Sb_6 on bare Ge(100)-p(2×2) featuring buckled surface dimers, no passivation, most stable structure that is 3D or stands on the surface by r2SCAN+rVV10 (remark: may include a change of the surface itself) => shortest Sb-Sb distance within the cluster 2.85 Å, shortest distance to a surface Ge atom 2.60 Å, net Bader charge on the cluster 0.17 e, net Hirshfeld spin moment on the cluster 0.0 μB, adhesion energy against the free cluster frozen in this shape (positive if bound) 8.61 eV
Sb_2 on clean rutile TiO2(110), most stable structure that is 3D or stands on the surface by r2SCAN+rVV10 (remark: depends on the slab's thickness) => shortest Sb-Sb distance within the cluster 2.47 Å, shortest distance to a surface Ti atom 3.19 Å, net Bader charge on the cluster 0.11 e, net Hirshfeld spin moment on the cluster 0.0 μB, adhesion energy against the free cluster frozen in this shape (positive if bound) 0.49 eV